Simulation summary

Within r2SCAN, CrCo5As [No. 123] is found to have a plasma frequency ωp of 2.06 eV, a square root of the mean-square Fermi velocity of 1.51 ×10⁵ m/s, a ρλ of 20.0 ×10⁻¹⁶ Ω m², an ωp,min of 1.27 eV, a plasma frequency along the direction where it is highest of 2.36 eV and a ρ × λ (best axis) of 14.6 ×10⁻¹⁶ Ω m².

ZnGa12Al6 [No. 148] was studied in r2SCAN, where its plasma frequency ωp equals 6.81 eV, its square root of the mean-square Fermi velocity equals 9.54 ×10⁵ m/s, its ρλ equals 10.6 ×10⁻¹⁶ Ω m², its ωp,min equals 6.14 eV, its plasma frequency along the direction where it is highest equals 7.12 eV and its ρ × λ (best axis) equals 9.86 ×10⁻¹⁶ Ω m².

Within r2SCAN, CoGaAl2 [No. 63] is found to have a plasma frequency ωp of 3.07 eV, a square root of the mean-square Fermi velocity of 5.29 ×10⁵ m/s, a ρλ of 31.4 ×10⁻¹⁶ Ω m², an ωp,min of 2.77 eV, a plasma frequency along the direction where it is highest of 3.25 eV and a ρ × λ (best axis) of 28.3 ×10⁻¹⁶ Ω m².

Ca3Zn2Sn3 [No. 63] was studied in r2SCAN, where its plasma frequency ωp equals 1.60 eV, its square root of the mean-square Fermi velocity equals 3.65 ×10⁵ m/s, its ρλ equals 79.1 ×10⁻¹⁶ Ω m², its ωp,min equals 1.28 eV, its plasma frequency along the direction where it is highest equals 2.08 eV and its ρ × λ (best axis) equals 50.9 ×10⁻¹⁶ Ω m².